First-principles data

| compound | symmetry | system | method | remark | result |
|---|---|---|---|---|---|
| diamond cubic Si | Fd-3m | interstitial Au, net spin 1 μB at charge 0 and 0 μB at charge -1, in a metastable form at charge -1 | DD-r2SCAN | one charge is never the lowest (negative U); such values missed their lab check | Franck–Condon relaxation energy in charge state 0 after a vertical transition from charge state -1 0.01 eV; S (q = 0, from the q = -1 geometry) 0.23; 1D effective phonon energy ħΩ, charge 0, 0/-1 CCD 34 meV; Franck–Condon relaxation energy in charge state -1 after a vertical transition from charge state 0 0.01 eV; S (q = -1, from the q = 0 geometry) 0.23; 1D effective phonon energy ħΩ, charge -1, 0/-1 CCD 33 meV |
| β-Si3N4 | P63/m | Si on N's site next to a vacancy of N, on the N site with 3 Si neighbours at a mean 1.74 Å and the N site with 3 Si neighbours at a mean 1.74 Å, net spin 0 μB at charge -2 and 1 μB at charge -3 | HSE06 | such values missed their lab check | Franck–Condon relaxation energy in charge state -2 after a vertical transition from charge state -3 0.78 eV; S (q = -2, from the q = -3 geometry) 14; 1D effective phonon energy ħΩ, charge -2, -2/-3 CCD 45 meV; Franck–Condon relaxation energy in charge state -3 after a vertical transition from charge state -2 0.72 eV; S (q = -3, from the q = -2 geometry) 13; 1D effective phonon energy ħΩ, charge -3, -2/-3 CCD 44 meV |
| 2H-AlN | - | C in an interstitial position, spin-polarized, total moment 0 μB at charge state +2 and 1 μB at charge state +1, not the lowest-energy structure but a metastable one at charge state +2 | r2SCAN | such values missed their lab check | Franck–Condon relaxation energy in charge state +2 after a vertical transition from charge state +1 1.16 eV; Franck–Condon relaxation energy in charge state +1 after a vertical transition from charge state +2 1.43 eV |
| β-Ga2O3 | C2/m, #12 | N substitutional on O, O site surrounded by 3 Ga atoms averaging 1.87 Å away, m_tot(q = +2) = 1 μB, m_tot(q = +1) = 0 μB, q = +2 not in its ground-state configuration | HSE06 | one charge would lose its carrier to a band; from an extrapolated curve; such values missed their lab check | Franck–Condon relaxation energy in charge state +2 after a vertical transition from charge state +1 1.17 eV; S (q = +2, from the q = +1 geometry) 34 |
| m-HfO2 | - | missing O atom next to a F substitutional on O, first O site 4-coordinate by Hf, mean 2.20 Å, second O site 3-coordinate by Hf, mean 2.08 Å, spin-only moments 0 μB (charge -1) and 1 μB (charge -2) | r2SCAN | a lower electronic state was found; one charge would lose its carrier to a band; from an extrapolated curve; such values missed their lab check | Franck–Condon relaxation energy in charge state -2 after a vertical transition from charge state -1 0.56 eV; S (q = -2, from the q = -1 geometry) 16 |
| wurtzite GaN | P63mc, #186 | Ga self-interstitial, μ_tot(q = +2) = 1 μB, μ_tot(q = +1) = 0 μB | HISS | such values missed their lab check | Franck–Condon relaxation energy in charge state +2 after a vertical transition from charge state +1 1.05 eV; Franck–Condon relaxation energy in charge state +1 after a vertical transition from charge state +2 1.18 eV |
| 4H-SiC | P63mc | Os on Si's site, on the quasi-cubic site of Si, net spin 2 μB at charge +2 and 1 μB at charge +1 | HISS | such values missed their lab check | Franck–Condon relaxation energy in charge state +2 after a vertical transition from charge state +1 0.28 eV; S (q = +2, from the q = +1 geometry) 3.4; 1D effective phonon energy ħΩ, charge +2, +2/+1 CCD 72 meV; Franck–Condon relaxation energy in charge state +1 after a vertical transition from charge state +2 0.28 eV; S (q = +1, from the q = +2 geometry) 3.4; 1D effective phonon energy ħΩ, charge +1, +2/+1 CCD 73 meV |
| monoclinic InGaZnO4 (indium gallium zinc oxide) | P2/m, #10 | oxygen–gallium divacancy, cation-ordered structure, O site coordinated by 2 Ga + 2 Zn, average distance 2.03 Å, total magnetic moment 1 μB for q = +2 and 2 μB for q = +1, metastable configuration for q = +1 | r2SCAN | one charge is never the lowest (negative U); a lower electronic state was found; one charge would lose its carrier to a band; such values missed their lab check | Franck–Condon relaxation energy in charge state +2 after a vertical transition from charge state +1 1.13 eV; S (q = +2, from the q = +1 geometry) 44; 1D effective phonon energy ħΩ, charge +2, +2/+1 CCD 22 meV; 1D effective phonon energy ħΩ, charge +1, +2/+1 CCD 16 meV; photoluminescence linewidth at 0 K for recombination of a valence-band hole with the defect in charge state +1 0.48 eV |
| corundum (Al2O3) | - | C in an interstitial position, spin-polarized, total moment 0 μB at charge state +4 and 1 μB at charge state +3, not the lowest-energy structure but a metastable one at charge state +3 | HSE06 | the same atoms are lower as another defect; an unsure charge correction; from an extrapolated curve; such values missed their lab check | Franck–Condon relaxation energy in charge state +3 after a vertical transition from charge state +4 1.68 eV; S (q = +3, from the q = +4 geometry) 33 |
| zincblende GaAs | F-43m, #216 | missing As atom, μ_tot(q = 0) = 1 μB, μ_tot(q = -1) = 0 μB | HISS | one charge is never the lowest (negative U); such values missed their lab check | Franck–Condon relaxation energy in charge state 0 after a vertical transition from charge state -1 0.67 eV; Franck–Condon relaxation energy in charge state -1 after a vertical transition from charge state 0 0.72 eV |
| α-quartz SiO2 | P3221 | interstitial Ag, net spin 0 μB at charge +1 and 1 μB at charge 0 | HSE06 | one charge is never the lowest (negative U); from an extrapolated curve; such values missed their lab check | Franck–Condon relaxation energy in charge state 0 after a vertical transition from charge state +1 1.27 eV |
| HfSiO4 | I41/amd | vacancy of O, net spin 1 μB at charge -1 and 0 μB at charge -2 | HISS | one charge is never the lowest (negative U); the spin is unsure; a lower electronic state was found; such values missed their lab check | Franck–Condon relaxation energy in charge state -1 after a vertical transition from charge state -2 1.09 eV; S (q = -1, from the q = -2 geometry) 37; 1D effective phonon energy ħΩ, charge -1, -1/-2 CCD 23 meV; Franck–Condon relaxation energy in charge state -2 after a vertical transition from charge state -1 1.11 eV; S (q = -2, from the q = -1 geometry) 34; 1D effective phonon energy ħΩ, charge -2, -1/-2 CCD 26 meV |